## Na₂NiO₄Ti [P2/c]
r²SCAN+U results
bulk modulus: 126 GPa

## Be₂O₃Zn [Imm2]
r²SCAN results
energy above the lowest-energy combination of other phases: 58 meV per atom